crystal & symmetry & functional & shear modulus [GPa] & E [GPa] & Poisson's ratio (μ) & volumetric mass density [g/cm3] & K [GPa] & universal anisotropy index A^U \\
\hline
ZnLa$_3$N$_3$ & #123 & r²SCAN & 62.7 & 159 & 0.27 & 6.84 & 113 & 0.05 \\
NiGd$_2$BaO$_5$ & #71 & r2SCAN+U & 70.4 & 181 & 0.28 & 7.73 & 139 & 0.60 \\
LiMgPO4 & Pnma & r²SCAN & 65.9 & 161 & 0.22 & 3.01 & 97.3 & 0.12 \\
GdLa$_3$O & #221 & r2SCAN+rVV10 & 28.6 & 72.0 & 0.26 & 7.08 & 50.0 & 0.52 \\